Calculated properties

According to r2SCAN meta-GGA, YbCo6Ge6 in P6/mmm has an enthalpy of formation of -0.18 eV per atom.
At the r2SCAN meta-GGA level, MgTiCuIn in P4mm shows an enthalpy of formation of -0.15 eV per atom.
At the r2SCAN meta-GGA level, CaZrNi2 in P4/mmm shows an enthalpy of formation of -0.23 eV per atom.
According to r2SCAN+U, LiTlNpCl6 in P-31c has an enthalpy of formation of -1.91 eV per atom.
At the r2SCAN meta-GGA level, K4IrO4 in C2/m shows an enthalpy of formation of -1.40 eV per atom.
At the r2SCAN meta-GGA level, LaRuZn4 in Cmmm shows an enthalpy of formation of -0.21 eV per atom.
At the r2SCAN+rVV10 level, Cs4GeSb2Cl12 in R-3m shows an enthalpy of formation of -1.68 eV per atom.
According to r2SCAN meta-GGA, V4Co2Ir3 in C2/m has an enthalpy of formation of -0.32 eV per atom.
At the r2SCAN meta-GGA level, MgZn2O3 in P-3m1 shows an enthalpy of formation of -2.01 eV per atom.
At the r2SCAN+rVV10 level, BaPu2Se4 in Cmcm shows an enthalpy of formation of -2.05 eV per atom.
At the r2SCAN meta-GGA level, La2TiAu3Al4 in P-4m2 shows an enthalpy of formation of -0.69 eV per atom.
According to r2SCAN+rVV10, Ba6ZrS8 in Fm-3m has an enthalpy of formation of -2.31 eV per atom.
At the r2SCAN+rVV10 level, BaAu2InSe4 in I222 shows an enthalpy of formation of -0.83 eV per atom.
At the r2SCAN meta-GGA level, Ba5Re3O15(NO3) in P63cm shows an enthalpy of formation of -2.31 eV per atom.
According to r2SCAN meta-GGA, NaN3 in C2/m has an enthalpy of formation of -0.13 eV per atom. Experimentally, NaN3 (R-3m) has a formation enthalpy of 21.71 kJ/mol (298 K).
At the r2SCAN meta-GGA level, AmSiBO5 in P31 shows an enthalpy of formation of -3.04 eV per atom.
At the r2SCAN meta-GGA level, Mn2Pt6B in Fm-3m shows an enthalpy of formation of -0.53 eV per atom.
According to r2SCAN meta-GGA, Ti6Bi2As in P-62m has an enthalpy of formation of -0.45 eV per atom.
At the r2SCAN meta-GGA level, HfZrIn in I4mm shows an enthalpy of formation of -0.26 eV per atom.
According to r2SCAN meta-GGA, Ca4Ag2O in I4/mmm has an enthalpy of formation of -1.01 eV per atom.
At the r2SCAN meta-GGA level, VPd6Zn5 in Cmmm shows an enthalpy of formation of -0.51 eV per atom.
At the r2SCAN+U level, Bi2NiRuO6 in P21/c shows an enthalpy of formation of -1.28 eV per atom.
At the r2SCAN meta-GGA level, Sr2YTcO6 in P21/c shows an enthalpy of formation of -2.88 eV per atom.
According to r2SCAN meta-GGA, Zr4Sb3 in I-43d has an enthalpy of formation of -0.79 eV per atom.